DFT results

Compound & System & Theory & Remark & Result \\
\hline
amorphous InGaZnO4 & O atom (neighbours Ga at 1.82 Å (which has 4 O), Ga at 1.86 Å (4 O), In at 2.23 Å (6 O); 2.54 Å from the defect) at an O vacancy holding one H (charge +1; as H on metal; the missing O was bonded to 1 In, 1 Ga and 2 Zn; nearest metals Ga at 2.0 Å, Zn at 2.2 Å, Zn at 2.4 Å, In at 3.0 Å and Ga at 3.1 Å) & LAK ΔSCF on r²SCAN geometries & not checked against measurements; a learned potential made the glass; without the cell's charged background, about 0.2 eV higher per unit of positive charge & O 1s binding energy relative to the average for oxygen in the defect-free film 0.54 eV \\
OH-terminated α-cristobalite SiO$_{2}$(101) bearing 4.9 single Si–OH groups per square nanometer & O atom (in C4H13N2OZr; bonded to H and Zr; accepting an H bond from O) of the adsorbed product of the step O-Zr(NMe2)3* + H2O → O-Zr(NMe2)2(OH)* + HNMe2 (earlier: Zr(NMe2)4 binds at O-H and loses NMe2 as HNMe2), at a coverage of 0.61/nm² & HSE06 ΔSCF on r²SCAN+rVV10 geometries & not checked against measurements; the product may have lower forms & oxygen 1s core-electron binding energy shift (ΔCEBE) from O bonded to 2 H in gaseous H$_{2}$O -2.53 eV \\